PBEsol+DMFT predicts that Pd6In2SnSb (Pmm2, No. 25) has a maximum long-time d-shell magnetic moment in the paramagnetic phase of 0.017 Bohr magnetons, a highest instantaneous on-site magnetic moment of the d electrons of 0.683 Bohr magnetons and a m*/m_band of 1.017.
DFT-HSE06 predicts that the (010) surface of HfSnGe2O8 (Cmmm) (9.9 Å film) has a γ_surf of 1.31 J m-2.
r²SCANh predicts that BeZn3Te4 (P3m1, No. 156) has a calculated widest band gap in the vicinity of the Fermi level of 2.650 eV and a calculated E_LUMO − E_HOMO of 2.650 eV.
MACE-MPA-0 (machine-learned potential) gives VFeGa(110) surface (I4mm, No. 107) (d_slab = 10.0 Å) a γ_surf of 1.83 J m-2.
vdW-DF-cx predicts that a neutral vacant Ni site (Va(Ni)) in MgRuNiGa (F-43m, No. 216) (32 atoms per supercell, pure elements as reference) (remark: doubtful: it includes the strain energy of another functional's geometry) has a defect formation energy of 1.24 eV.
DFT-PBEsol predicts that a neutral P-on-Ga antisite (P(Ga)) (site 5 of 6) in Ga2PSb (P1, No. 1) (24 atoms per supercell, pure elements as reference) has a defect formation energy of 1.77 eV.
mBEEF predicts that a neutral vacant N site (Va(N)) (site 1 of 3) in Ga2AlN3 (Cc, No. 9) (36 atoms per supercell, pure elements as reference) (remark: doubtful: it includes the strain energy of another functional's geometry) has a defect formation energy of 5.29 eV.
DFT-HSE06 predicts that Ru substituting for Nb in Hf2ZrNbN4 (Pmm2) (1 in 4) has an average DOS within approximately ±0.4 eV of the Fermi level of 0.234 states/eV per atom.
DFT-HSE06 gives SrCa3Rh(001) surface (P-1, No. 2) (d_slab = 14.1 Å) a work function of 2.61 eV.
HISS+SOC predicts that Fr2ScAgCl6(110) surface (Fm-3m, No. 225) (d_slab = 7.3 Å) has a CBM depth below vacuum of 2.78 eV.
BEEF-vdW gives a Ti-for-Sc substitution (Ti(Sc)) in ScNb2Al (P4/mmm, No. 123) (on 1 of 8 sublattice sites) an average DOS within approximately ±0.4 eV of the Fermi level of 0.904 states/eV per atom.
N12 gives a neutral Fe-on-Ni antisite (Fe(Ni)) (14-fold site) in YFe4Ni8 (C2/m, No. 12) (26 atoms/cell) an average DOS within approximately ±0.4 eV of the Fermi level of 1.104 states/eV per atom, a spin polarization near E_F of -51.15 %, a total spin moment per cell of 28.49 Bohr magnetons and a largest atomic spin magnetic moment of 2.605 Bohr magnetons.